Calculated properties

[PET-OMAD-S (machine-learned potential)] indium phosphide (InP) [#136]: transverse speed of sound in a polycrystal = 2.156 km/s, elastic Debye temperature = 240.8 K; vs experiment: InP (F-43m): Debye temperature 322 K (calorimetric, low-temperature specific heat); InP (zincblende, F-43m): transverse speed of sound 3.1 km/s (300 K)
[DFT (PBEsol)] Al2GaPO7 [Cm]: transverse speed of sound in a polycrystal = 4.452 km/s, elastic Debye temperature = 676.9 K
[rVV10] Hf₂InN₂ (hafnium indium nitride) [#10]: transverse speed of sound in a polycrystal = 2.326 km/s, elastic Debye temperature = 298.0 K
[DFT (PBEsol)] Cs2InGaH4 [Amm2]: transverse speed of sound in a polycrystal = 1.366 km/s, elastic Debye temperature = 158.8 K
[DFT (PBEsol)] LiRuBi₂O₆ (lithium ruthenium bismuth oxide) [#146] (remark: not the ground state): transverse speed of sound in a polycrystal = 2.108 km/s, elastic Debye temperature = 302.8 K
[PET-OMat-S (machine-learned potential)] Ca-Ni-Pd-Rh compound Ca₆Ni₃Pd₂Rh [#71]: transverse speed of sound in a polycrystal = 1.450 km/s, elastic Debye temperature = 178.2 K
[DFT (PBEsol)] Cu₂SSe₃SiZn [#8]: transverse speed of sound in a polycrystal = 2.495 km/s, elastic Debye temperature = 307.1 K
[DFT (r2SCAN)] Hf2TaIrO8 [Cmm2]: transverse speed of sound in a polycrystal = 3.034 km/s, elastic Debye temperature = 443.6 K